Calculated properties

Formula & System & Method & Minimum Ir–Ir distance within the cluster [Å] & Minimum distance to surface O atoms [Å] & Cluster charge by Bader (QTAIM) partitioning [e] & net Hirshfeld spin moment of the cluster [Bohr magnetons] & Binding energy of the cluster to the surface, relative to the free cluster in the same frozen geometry (positive if bound) [eV] \\
\hline
Ir_5 on clean monoclinic WO₃(001) & most stable isomer not lying flat on the surface & r2SCAN+rVV10 & 2.35 & 1.96 & 1.57 & 0.9 & 7.67 \\